DFT results

[LDA + Kubo-Greenwood on PBEsol geometries] Mo (space group Im-3m, #229), randomly distributed substitutional Nb on Mo sites, 12.0 per 100 lattice sites, atoms at rest, averaged over directions: ρ_res = 3.0 μΩ·cm, residual resistivity per unit defect concentration = 0.25 μΩ cm per % of sites
[LDA + Kubo-Greenwood on PBEsol geometries] CuAl2 (space group I4/mcm, #140), randomly distributed substitutional Co on Cu sites, 2.9 per 100 lattice sites, or 9% of the Cu sites, atoms at rest, averaged over directions: ρ_res = 7.5 μΩ·cm, residual resistivity per unit defect concentration = 2.6 μΩ cm per % of sites
[LDA + Kubo-Greenwood on PBEsol geometries] Al3Sc (space group Pm-3m, #221), boron atoms inserted at random interstitial positions, 5.8 per 100 lattice sites, atoms at rest, averaged over directions (remark: not checked against measurements): ρ_res = 48.5 μΩ·cm, residual resistivity per unit defect concentration = 8.4 μΩ cm per % of sites
[LDA + Kubo-Greenwood on PBEsol geometries] Ta (space group Im-3m), randomly placed Br atoms on Ta sites, 3.0 per 100 lattice sites, atoms at rest, averaged over directions: ρ_res = 21.2 μΩ·cm, residual resistivity per unit defect concentration = 7.1 μΩ cm per % of sites
[LDA + Kubo-Greenwood on PBEsol geometries] NiSi (space group Pnma), randomly placed W atoms on Ni sites, 6.2 per 100 lattice sites, or 12% of the Ni sites, atoms at rest, averaged over directions (remark: a cell changed shape, which a film might not allow): ρ_res = 147 μΩ·cm, residual resistivity per unit defect concentration = 24 μΩ cm per % of sites
[LDA + Kubo-Greenwood on PBEsol geometries] WC (space group P-6m2, #187), randomly distributed substitutional F on C sites, 2.9 per 100 lattice sites, or 6% of the C sites, atoms at rest, averaged over directions (remark: over 15% unsure, as the sampled cells differ; the extrapolation to zero broadening is over 20% unsure): ρ_res = 40.4 μΩ·cm, residual resistivity per unit defect concentration = 14 μΩ cm per % of sites
[r²SCAN + Kubo-Greenwood on PBEsol geometries] TiSi (space group Pnma), antisite disorder, long-range order parameter 0.90, where 1 is ordered and 0 random, begun with parallel moments, atoms at rest, averaged over directions, two spin channels in parallel (remark: not checked against measurements; spin mixing could raise it; may be somewhat high, as the method gives the perfect crystal a resistivity too; the host has few or slow carriers, so it may be off severalfold; this functional tends to overestimate metals' moments; relaxed without spin): ρ_res = 169 μΩ·cm